When the Br_Se defect (site 4 of 4) in orthorhombic tantalum niobium molybdenum selenide Ta2NbMoSe8 [Imm2] (1 of 16 replaced) is calculated with HSE06+D3(BJ) (remark: doubtful: the cells may differ in a second way, such as a distortion that only some of them made, so their differences needn't come from the stated change), the density of states within about 0.4 eV of the Fermi level is 0.349 states/eV per atom.
We ran DFT (LDA) on the Y_Ca defect in orthorhombic calcium magnesium copper silicide Ca2MgCu4Si3 [C222] (1 of 6 replaced) and found that its density of states within about 0.4 eV of the Fermi level is 0.416 states/eV per atom.
We ran vdW-DF2 on the neutral Va_Te defect (next to 2 Bi and 4 In) in tetragonal indium bismuth telluride In3BiTe4 [I4/mmm] (cell size N_atoms = 32) and found that its density of states within about 0.4 eV of the Fermi level is 0.425 states/eV per atom.
When orthorhombic Ta-Al compound Ta5Al3 [Cmmm] is calculated with hybrid DFT (HSE06), the density of states within about 0.4 eV of the Fermi level is 0.433 states/eV per atom.
We ran BEEF-vdW on a neutral Al-on-Ti antisite in Ti2MnPt2PdAl2 [P-4m2] (32-atom cell) and found that its density of states within about 0.4 eV of the Fermi level is 0.527 states/eV per atom.
When tetragonal strontium platinum gallium silicide Sr2Pt3GaSi4 [P-4m2] is calculated with TM, the density of states within about 0.4 eV of the Fermi level is 0.374 states/eV per atom.
We ran DFT (r2SCAN) on Nb5Se4 [I4/m] and found that its density of states within about 0.4 eV of the Fermi level is 0.515 states/eV per atom.
We ran r2SCAN+D3(BJ)-ATM on SrCuTeO6 [P312] and found that its density of states within about 0.4 eV of the Fermi level is 0.286 states/eV per atom, its spin polarisation near the Fermi level is 92.15 % and its largest spin moment on one atom is 0.543 μB.
When the Cd_Au defect in tetragonal Ca-Pd-Au-Ag compound CaPdAuAg [I-4m2] (1 of 8 replaced) is calculated with DFT (r2SCAN), the density of states within about 0.4 eV of the Fermi level is 0.284 states/eV per atom.
We ran DFT (r2SCAN) on the Au_Cu defect in tetragonal Ca-Mg-Cu compound CaMgCu [P4/nmm] (dopant: Au, 25%) and found that its density of states within about 0.4 eV of the Fermi level is 0.522 states/eV per atom.
We ran HISS on the Se_S defect (site 1 of 2) in triclinic Sc6Ge2PS3 [P-1] (1 of 9 replaced) and found that its density of states within about 0.4 eV of the Fermi level is 0.166 states/eV per atom.
When the neutral Va_Sc defect in trigonal Sc-Pt-Sn compound Sc3Pt2Sn3 [P31m] (cell size N_atoms = 24) is calculated with DFT (r2SCAN), the density of states within about 0.4 eV of the Fermi level is 0.429 states/eV per atom.
When the neutral Va_Fe defect (next to 8 Fe) in tetragonal iron gallium germanide Fe5GaGe2 [I4/mmm] (cell size N_atoms = 32) is calculated with rev-vdW-DF2, the density of states within about 0.4 eV of the Fermi level is 1.053 states/eV per atom, the spin polarisation near the Fermi level is -1.75 %, the net spin moment of the cell is 7.784 μB and the largest spin moment on one atom is 2.316 μB.
We ran OFR2 on Pb substituting for Pt (site 2 of 2) in Pt3Ni5 [C2/m] (1 in 9) and found that its density of states within about 0.4 eV of the Fermi level is 1.288 states/eV per atom, its spin polarisation near the Fermi level is -53.98 %, its net spin moment of the cell is 11.45 μB and its largest spin moment on one atom is 0.768 μB.
We ran DFT (PBEsol) on Ni substituting for Co (next to 5 Co, 1 Ru and 8 Si) in RuCo4Si5 [P4/mmm] (1 in 16) and found that its density of states within about 0.4 eV of the Fermi level is 0.646 states/eV per atom.
When the neutral Zr_i defect in tetragonal Ca-Zr-Pd compound Ca2ZrPd9 [P4/mmm] (cell size N_atoms = 24) is calculated with optB88-vdW (remark: doubtful: the cell, or its vacuum, may be too small for this result), the density of states within about 0.4 eV of the Fermi level is 0.432 states/eV per atom.